Calculated properties

Within PBEsol ΔSCF on r2SCAN+rVV10 geometries, an N atom (in C7H15N2, which has no bond to the surface; bonded to H and 2 C; donating an H bond to O; one of 2 alike) of reacted N,N'-dimethyl-2,4-pentanediimine (enamine) (turned into C7H15N2 (with H from the slab, with no bond to the surface)) on α-cristobalite SiO2(101) with 4.9 single silanols per nm² (coverage 0.61 per nm²) (remark: not checked against measurements; other products may be lower) is found to have a core-level N 1s binding-energy shift (relative to N bonded to H and 2 C in gaseous Hnacnac) of 0.72 eV.